Relaxed structures from a DFT study of an Al vacancy near the interface of pseudomorphic Al0.5Ga0.5N on GaN(0001)

They can include metastable forms and reference structures, such as a clean host or a free molecule. Learned potentials proposed many of the starting structures, and made any amorphous part.

A periodic cell (Al79Ga240N320, charge +4, net moment 1 μB), relaxed in HSE06:
639
Lattice="12.7344 11.0283 0 -12.7344 11.0283 0 0 0 25.6158" pbc="T T T"
N -9.546 12.866 0.65
N 0.021 1.834 0.705
N -4.769 4.591 0.681
N -1.581 4.592 0.726
N 1.598 4.591 0.684
N 4.781 4.596 0.735
N -6.364 7.348 0.687
N -3.175 7.35 0.727
N 0.004 7.347 0.682
N 3.19 7.351 0.727
N 6.37 7.35 0.682
N -11.132 10.12 0.708
N -7.955 10.112 0.678
N -4.768 10.108 0.733
N -1.589 10.106 0.683
N 1.598 10.109 0.724
N 4.779 10.107 0.679
N 7.969 10.11 0.725
N 11.149 10.109 0.682
N -6.363 12.866 0.726
N -3.181 12.866 0.686
N 0.006 12.867 0.726
N 3.187 12.864 0.679
N 6.378 12.865 0.723
N 9.562 12.863 0.68
N -4.772 15.623 0.687
N -1.585 15.626 0.727
N 1.595 15.623 0.681
N 4.783 15.623 0.725
N -3.175 18.383 0.727
N 0.005 18.382 0.685
N 3.191 18.382 0.731
Ga -3.184 3.671 1.346
Ga 3.184 3.67 1.349
Ga -4.774 6.426 1.345
Ga 1.592 6.435 1.35
Ga -6.365 9.184 1.348
Ga 0 9.189 1.343
Ga 6.367 9.19 1.342
Ga -7.959 11.944 1.346
Ga -1.59 11.943 1.344
Ga 4.775 11.945 1.339
Ga 11.147 11.944 1.342
Ga -3.18 14.702 1.347
Ga 3.183 14.699 1.341
Ga -4.774 17.461 1.346
Ga 1.591 17.454 1.348
Ga 0.003 20.216 1.343
Ga 0.01 3.674 1.358
Ga -1.581 6.435 1.359
Ga 4.786 6.444 1.365
Ga -9.54 9.192 1.355
Ga -3.17 9.19 1.359
Ga 3.193 9.197 1.355
Ga 9.56 9.193 1.359
Ga -4.762 11.948 1.361
Ga 7.97 11.95 1.355
Ga -11.126 11.951 1.357
Ga 1.602 11.951 1.353
Ga -6.35 14.706 1.365
Ga 0.01 14.706 1.355
Ga 6.377 14.705 1.354
Ga -1.582 17.464 1.359
Ga 4.786 17.459 1.36
N -3.181 3.674 3.298
N 0.007 3.673 3.304
N 3.184 3.671 3.297
N -4.775 6.432 3.298
N -1.587 6.432 3.306
N 1.593 6.429 3.3
N 4.78 6.433 3.309
N -9.548 9.194 3.303
N -6.369 9.19 3.3
N -3.18 9.19 3.307
N 0.001 9.188 3.296
N 3.188 9.19 3.304
N 6.369 9.189 3.296
N 9.559 9.193 3.307
N -11.134 11.95 3.302
N -7.962 11.948 3.296
N -4.773 11.949 3.308
N -1.592 11.946 3.298
N 1.596 11.948 3.303
N 4.777 11.946 3.294
N 7.967 11.949 3.304
N 11.15 11.948 3.295
N -6.364 14.704 3.309
N -3.183 14.704 3.3
N 0.004 14.706 3.305
N 3.184 14.703 3.296
N 6.372 14.705 3.304
N -4.774 17.461 3.299
N -1.586 17.464 3.307
N 1.593 17.462 3.3
N 4.779 17.463 3.308
N 0.005 20.221 3.296
Ga 0.004 1.836 3.943
Ga -4.773 4.595 3.939
Ga -1.59 4.594 3.938
Ga 1.595 4.595 3.944
Ga 4.777 4.595 3.942
Ga -6.364 7.352 3.941
Ga -3.183 7.351 3.938
Ga 0.003 7.354 3.941
Ga 3.185 7.354 3.939
Ga 6.372 7.355 3.941
Ga -11.139 10.11 3.942
Ga -7.957 10.11 3.944
Ga -4.774 10.108 3.938
Ga -1.588 10.11 3.94
Ga 1.593 10.11 3.935
Ga 4.779 10.111 3.937
Ga 7.961 10.109 3.935
Ga 11.149 10.111 3.941
Ga -9.547 12.866 3.95
Ga -6.366 12.865 3.942
Ga -3.179 12.867 3.941
Ga 0.002 12.865 3.935
Ga 3.187 12.866 3.936
Ga 6.369 12.866 3.933
Ga 9.556 12.866 3.94
Ga -4.77 15.625 3.942
Ga -1.589 15.623 3.938
Ga 1.595 15.622 3.939
Ga 4.776 15.621 3.936
Ga -3.181 18.38 3.938
Ga 0.004 18.382 3.941
Ga 3.185 18.38 3.938
N 0.003 1.837 5.9
N -4.775 4.596 5.893
N -1.59 4.594 5.895
N 1.593 4.593 5.9
N 4.772 4.593 5.897
N -6.368 7.354 5.896
N -3.184 7.352 5.893
N 0 7.353 5.894
N 3.183 7.352 5.893
N 6.367 7.352 5.895
N -11.142 10.112 5.9
N -7.961 10.112 5.901
N -4.777 10.11 5.894
N -1.593 10.11 5.894
N 1.591 10.11 5.89
N 4.775 10.11 5.891
N 7.959 10.109 5.891
N 11.145 10.111 5.899
N -9.552 12.866 5.904
N -6.371 12.865 5.898
N -3.185 12.867 5.896
N -0.002 12.867 5.891
N 3.183 12.867 5.891
N 6.367 12.866 5.89
N 9.554 12.865 5.896
N -4.776 15.623 5.896
N -1.593 15.624 5.893
N 1.591 15.624 5.894
N 4.774 15.624 5.892
N -3.184 18.381 5.893
N 0 18.384 5.898
N 3.183 18.384 5.896
Ga -3.185 3.677 6.524
Ga -0.001 3.675 6.532
Ga 3.184 3.676 6.535
Ga -4.776 6.434 6.526
Ga -1.593 6.435 6.525
Ga 1.591 6.436 6.525
Ga 4.774 6.435 6.526
Ga -9.552 9.19 6.534
Ga -6.366 9.19 6.528
Ga -3.184 9.191 6.526
Ga 0 9.193 6.525
Ga 3.182 9.193 6.524
Ga 6.366 9.192 6.524
Ga 9.549 9.19 6.524
Ga -11.143 11.947 6.538
Ga -7.96 11.948 6.537
Ga -4.776 11.947 6.528
Ga -1.592 11.948 6.526
Ga 1.59 11.948 6.523
Ga 4.774 11.948 6.522
Ga 7.957 11.947 6.522
Ga 11.143 11.948 6.531
Ga -6.367 14.705 6.528
Ga -3.184 14.704 6.527
Ga -0.001 14.704 6.525
Ga 3.183 14.704 6.524
Ga 6.366 14.704 6.523
Ga -4.776 17.462 6.527
Ga -1.593 17.461 6.525
Ga 1.592 17.46 6.525
Ga 4.775 17.461 6.525
Ga 0.001 20.219 6.532
N -3.188 3.678 8.482
N -0.004 3.673 8.499
N 3.181 3.673 8.5
N -4.78 6.435 8.484
N -1.596 6.436 8.485
N 1.588 6.436 8.484
N 4.772 6.434 8.487
N -9.558 9.193 8.501
N -6.371 9.192 8.487
N -3.189 9.193 8.487
N -0.004 9.193 8.482
N 3.18 9.192 8.483
N 6.364 9.191 8.481
N 9.547 9.19 8.485
N -11.146 11.948 8.509
N -4.781 11.948 8.489
N -1.597 11.949 8.484
N 1.587 11.948 8.483
N 4.772 11.948 8.48
N 7.955 11.948 8.483
N -7.966 11.95 8.501
N 11.143 11.95 8.496
N -6.37 14.705 8.489
N -3.188 14.704 8.486
N -0.004 14.704 8.485
N 3.18 14.705 8.481
N 6.363 14.705 8.483
N -4.779 17.461 8.485
N -1.596 17.461 8.486
N 1.589 17.461 8.484
N 4.772 17.463 8.487
N 0.001 20.221 8.498
Ga -0.004 1.838 9.128
Ga -4.781 4.598 9.109
Ga -1.602 4.6 9.109
Ga 1.589 4.603 9.11
Ga 4.776 4.599 9.115
Ga -6.37 7.353 9.113
Ga -3.19 7.355 9.113
Ga -0.004 7.358 9.109
Ga 3.179 7.357 9.111
Ga 6.366 7.355 9.11
Ga -11.147 10.11 9.131
Ga -7.958 10.108 9.115
Ga -4.78 10.111 9.118
Ga -1.595 10.113 9.112
Ga 1.587 10.111 9.112
Ga 4.772 10.112 9.108
Ga 7.952 10.109 9.111
Ga 11.136 10.107 9.108
Ga -9.555 12.867 9.131
Ga -6.368 12.868 9.117
Ga -3.186 12.867 9.114
Ga -0.005 12.865 9.114
Ga 3.18 12.867 9.109
Ga 6.36 12.866 9.11
Ga 9.542 12.87 9.106
Ga -4.776 15.625 9.114
Ga -1.597 15.62 9.114
Ga 1.589 15.621 9.11
Ga 4.77 15.621 9.111
Ga -3.189 18.378 9.113
Ga -0.003 18.375 9.109
Ga 3.179 18.375 9.114
N -0.004 1.835 11.121
N -4.782 4.599 11.071
N -1.607 4.601 11.075
N 1.588 4.606 11.074
N 4.773 4.598 11.082
N -6.372 7.356 11.077
N -3.196 7.356 11.077
N -0.007 7.36 11.07
N 3.177 7.356 11.075
N 6.366 7.356 11.071
N -11.15 10.115 11.126
N -7.96 10.11 11.081
N -4.787 10.112 11.086
N -1.598 10.114 11.072
N 1.583 10.11 11.075
N 4.771 10.113 11.069
N 7.95 10.109 11.075
N 11.134 10.107 11.073
N -9.562 12.866 11.123
N -6.375 12.867 11.084
N -3.191 12.867 11.077
N -0.011 12.865 11.077
N 3.178 12.868 11.069
N 6.356 12.866 11.073
N 9.541 12.872 11.069
N -4.78 15.624 11.077
N -1.602 15.619 11.078
N 1.587 15.623 11.072
N 4.766 15.621 11.075
N -3.193 18.377 11.078
N -0.005 18.375 11.073
N 3.175 18.375 11.081
Ga -3.198 3.68 11.702
Ga -0.011 3.701 11.679
Ga 3.178 3.699 11.698
Ga -4.784 6.434 11.706
Ga -1.6 6.446 11.691
Ga 1.582 6.449 11.702
Ga 4.773 6.445 11.692
Ga -9.538 9.178 11.691
Ga -6.37 9.187 11.715
Ga -3.187 9.196 11.697
Ga -0.009 9.197 11.706
Ga 3.179 9.199 11.694
Ga 6.356 9.192 11.704
Ga 9.536 9.186 11.693
Ga -11.149 11.949 11.724
Ga -7.95 11.94 11.706
Ga -1.601 11.948 11.71
Ga 4.764 11.948 11.704
Ga 7.946 11.949 11.691
Ga 11.112 11.94 11.691
Ga -4.778 11.951 11.705
Ga 1.586 11.95 11.695
Ga -6.367 14.706 11.702
Ga -3.192 14.701 11.711
Ga -0.005 14.702 11.696
Ga 3.175 14.7 11.705
Ga 6.361 14.705 11.693
Ga -4.786 17.459 11.707
Ga -1.601 17.455 11.695
Ga 1.583 17.452 11.705
Ga 4.775 17.456 11.695
Ga -0.024 20.202 11.694
N 0.012 3.724 13.645
N -3.224 3.663 13.679
N 3.151 3.689 13.678
N -4.813 6.419 13.681
N 1.552 6.432 13.676
N -1.573 6.466 13.654
N 4.801 6.465 13.654
N -9.507 9.191 13.663
N -6.407 9.176 13.697
N -3.164 9.216 13.659
N -0.04 9.183 13.678
N 3.206 9.215 13.654
N 6.329 9.177 13.677
N 9.569 9.204 13.655
N -7.982 11.927 13.688
N -1.635 11.934 13.684
N 4.734 11.932 13.676
N 11.077 11.924 13.672
N -4.759 11.969 13.674
N 1.612 11.968 13.654
N 7.972 11.964 13.652
N -6.344 14.716 13.671
N -3.225 14.684 13.686
N 0.021 14.721 13.656
N 3.146 14.686 13.678
N 6.391 14.721 13.653
N -4.816 17.442 13.683
N 1.555 17.44 13.682
N -1.576 17.47 13.657
N 4.804 17.472 13.658
N -0.056 20.181 13.676
N -11.125 11.966 13.855
Ga -0.105 1.898 14.197
Al -4.791 4.598 14.249
Al 1.578 4.623 14.236
Al -0.012 7.369 14.248
Ga -11.15 10.002 14.206
Al 11.117 10.099 14.245
Al -9.484 12.921 14.204
Al 9.513 12.872 14.246
Al -0.018 18.351 14.25
Ga -1.619 4.625 14.258
Ga 4.79 4.626 14.258
Al -6.374 7.349 14.254
Ga -3.195 7.365 14.264
Ga 3.179 7.369 14.261
Al 6.363 7.362 14.251
Al -7.958 10.11 14.268
Ga -4.777 10.113 14.273
Al -1.602 10.116 14.255
Ga 1.586 10.118 14.265
Al 4.765 10.114 14.251
Ga 7.947 10.111 14.261
Ga -6.364 12.869 14.29
Al -3.193 12.866 14.263
Ga -0.007 12.866 14.267
Al 3.172 12.865 14.252
Ga 6.352 12.868 14.262
Al -4.781 15.623 14.26
Ga -1.599 15.614 14.266
Al 1.583 15.612 14.252
Ga 4.771 15.614 14.264
Ga -3.193 18.376 14.263
Ga 3.188 18.351 14.265
N 1.539 4.594 16.138
Al -11.162 11.952 16.075
N -9.574 12.888 16.145
N -0.006 1.872 16.216
N -4.817 4.579 16.153
N -1.576 4.622 16.228
N 4.805 4.627 16.225
N -6.409 7.337 16.158
N -0.045 7.347 16.15
N 6.333 7.342 16.153
N -3.168 7.377 16.229
N 3.205 7.376 16.23
N -11.122 10.108 16.227
N -8.01 10.111 16.194
N -4.761 10.131 16.241
N -1.637 10.096 16.155
N 1.612 10.131 16.229
N 4.738 10.094 16.152
N 7.985 10.127 16.226
N 11.105 10.091 16.154
N -3.242 12.846 16.167
N 3.142 12.848 16.153
N 0.016 12.882 16.23
N 6.386 12.883 16.225
N 9.506 12.851 16.151
N -4.821 15.6 16.165
N -1.574 15.633 16.231
N 1.551 15.6 16.155
N 4.798 15.635 16.228
N -3.162 18.395 16.229
N -0.041 18.355 16.155
N 3.206 18.391 16.233
N -6.388 12.871 16.289
Ga 3.163 3.711 16.732
Ga -3.208 3.678 16.779
Al -0.008 3.703 16.753
Ga -4.788 6.428 16.788
Al -1.599 6.455 16.776
Ga 1.57 6.459 16.778
Al 4.778 6.459 16.78
Al -9.549 9.175 16.773
Ga -6.372 9.179 16.789
Al -3.185 9.2 16.79
Ga -0.018 9.203 16.789
Al 3.181 9.206 16.786
Ga 6.35 9.194 16.788
Al 9.539 9.186 16.784
Al -4.788 11.947 16.804
Ga -1.612 11.945 16.794
Ga 4.755 11.945 16.79
Al 7.944 11.948 16.779
Ga 11.106 11.937 16.757
Ga -8.029 11.952 16.817
Al 1.587 11.954 16.788
Al -6.373 14.714 16.794
Ga -3.201 14.696 16.796
Al -0.005 14.701 16.789
Ga 3.169 14.693 16.791
Al 6.364 14.703 16.785
Ga 1.575 17.439 16.784
Ga -4.794 17.458 16.79
Al -1.604 17.451 16.782
Al 4.781 17.45 16.782
Ga -0.031 20.197 16.762
N 0.026 3.722 18.668
N 3.149 3.997 18.66
N -1.566 6.476 18.679
N 4.818 6.493 18.684
N -9.505 9.166 18.684
N -3.159 9.218 18.69
N 3.214 9.223 18.686
N 9.588 9.211 18.684
N 11.093 11.923 18.737
N -4.78 11.966 18.708
N 1.618 11.972 18.686
N 7.978 11.961 18.677
N -6.343 14.725 18.704
N 0.025 14.72 18.687
N 6.404 14.716 18.683
N -1.579 17.464 18.68
N 4.824 17.46 18.683
N -0.046 20.178 18.74
N -3.214 3.655 18.751
N -4.801 6.409 18.752
N 1.538 6.46 18.75
N -6.394 9.161 18.757
N -0.042 9.193 18.753
N 6.337 9.185 18.752
N -1.639 11.933 18.756
N 4.737 11.932 18.753
N -3.228 14.681 18.761
N 3.15 14.683 18.755
N -4.812 17.446 18.756
N 1.552 17.431 18.755
N -8.116 11.931 18.927
Al -4.792 4.589 19.324
Ga -1.643 4.666 19.324
Al 1.526 4.677 19.33
Ga 4.843 4.67 19.328
Al -6.359 7.321 19.327
Ga -3.189 7.373 19.328
Al -0.024 7.391 19.319
Ga 3.189 7.386 19.319
Al 6.377 7.378 19.322
Ga -4.761 10.11 19.343
Al -1.604 10.118 19.327
Ga 1.595 10.127 19.325
Al 4.768 10.115 19.323
Ga 7.961 10.114 19.324
Al 11.12 10.091 19.332
Al -3.19 12.864 19.331
Ga 0.002 12.867 19.327
Al 3.171 12.86 19.325
Ga 6.358 12.867 19.326
Al 9.479 12.868 19.319
Al -4.766 15.633 19.332
Ga -1.591 15.608 19.329
Al 1.58 15.595 19.327
Ga 4.787 15.599 19.328
Al -0.038 18.305 19.324
Ga 3.212 18.279 19.334
Ga -3.183 18.381 19.326
Ga -0.327 2.046 19.41
Ga -11.129 9.709 19.427
Al -7.945 9.975 19.378
Ga -6.313 12.92 19.395
N -9.341 12.22 19.521
N -9.419 12.394 20.769
N 0.059 1.856 21.243
N -4.799 4.562 21.215
N 1.554 4.583 21.211
N -6.389 7.303 21.217
N -0.044 7.343 21.213
N 6.354 7.35 21.215
N -7.958 10.014 21.24
N -1.627 10.092 21.22
N 4.747 10.091 21.217
N 11.117 10.083 21.215
N -3.206 12.847 21.222
N 3.152 12.843 21.218
N 9.532 12.842 21.208
N -4.806 15.608 21.224
N 1.558 15.595 21.218
N -0.034 18.346 21.211
N -1.546 4.607 21.278
N 4.838 4.638 21.285
N -3.15 7.364 21.288
N 3.22 7.372 21.286
N -11.112 10.069 21.272
N -4.737 10.12 21.299
N 1.624 10.127 21.287
N 8.001 10.132 21.284
N -6.288 12.894 21.322
N 0.034 12.881 21.287
N 6.405 12.879 21.285
N -1.56 15.636 21.288
N 4.812 15.628 21.287
N -3.145 18.398 21.286
N 3.219 18.374 21.285
Al -11.175 11.877 21.782
Ga -3.194 3.668 21.868
Al 0.008 3.703 21.891
Ga -4.771 6.407 21.87
Al -1.588 6.444 21.87
Ga 1.563 6.509 21.874
Al 4.816 6.505 21.872
Al -9.507 9.137 21.904
Ga -6.323 9.125 21.89
Al -3.163 9.187 21.872
Ga -0.011 9.206 21.867
Al 3.193 9.212 21.864
Ga 6.365 9.205 21.866
Al 9.547 9.185 21.867
Ga -7.799 11.841 21.875
Al -4.716 11.938 21.888
Ga -1.588 11.943 21.869
Ga 4.767 11.944 21.864
Al 7.962 11.948 21.866
Ga 11.099 11.909 21.886
Al 1.601 11.952 21.864
Al -6.326 14.719 21.899
Ga -3.183 14.696 21.871
Al 0.008 14.699 21.866
Ga 3.177 14.688 21.866
Al 6.378 14.698 21.866
Al -1.591 17.448 21.869
Ga 1.581 17.429 21.873
Al 4.796 17.437 21.873
Ga -4.773 17.463 21.87
Ga -0.053 20.164 21.896
Ga 3.191 4.037 21.959
N -11.067 11.977 23.651
N -3.206 3.653 23.815
N 0.047 3.692 23.755
N 3.161 3.662 23.798
N -4.801 6.407 23.82
N -1.548 6.447 23.756
N 1.565 6.411 23.815
N 4.819 6.456 23.755
N -9.506 9.202 23.765
N -6.388 9.162 23.829
N -3.14 9.205 23.76
N -0.028 9.169 23.818
N 3.225 9.21 23.754
N 6.343 9.174 23.817
N 9.598 9.213 23.754
N -7.984 11.925 23.783
N -1.62 11.926 23.821
N 4.75 11.928 23.817
N 11.131 11.928 23.813
N -4.73 11.962 23.769
N 1.633 11.966 23.756
N 8.009 11.968 23.753
N -6.322 14.728 23.772
N -3.211 14.684 23.822
N 0.04 14.723 23.757
N 3.155 14.683 23.818
N 6.411 14.721 23.755
N -4.801 17.444 23.821
N 1.563 17.44 23.82
N -1.549 17.483 23.757
N 4.818 17.478 23.759
N -0.023 20.2 23.823
Ga 0.026 1.838 24.384
Al -4.776 4.588 24.406
Ga -1.591 4.601 24.404
Al 1.572 4.606 24.428
Ga 4.825 4.619 24.429
Al -6.362 7.336 24.415
Ga -3.173 7.353 24.401
Al -0.005 7.357 24.41
Ga 3.198 7.368 24.404
Al 6.379 7.36 24.409
Ga -11.122 10.107 24.387
Al -7.948 10.09 24.412
Ga -4.753 10.105 24.41
Al -1.589 10.107 24.407
Ga 1.603 10.116 24.396
Al 4.778 10.111 24.403
Ga 7.972 10.115 24.398
Al 11.142 10.101 24.415
Al -9.537 12.856 24.381
Ga -6.336 12.872 24.409
Al -3.172 12.865 24.413
Ga 0.013 12.868 24.396
Al 3.185 12.862 24.402
Ga 6.379 12.867 24.395
Al 9.552 12.866 24.409
Al -4.758 15.628 24.415
Ga -1.576 15.624 24.399
Al 1.593 15.613 24.405
Ga 4.787 15.616 24.397
Ga -3.168 18.385 24.4
Al 0.003 18.367 24.414
Ga 3.196 18.361 24.409
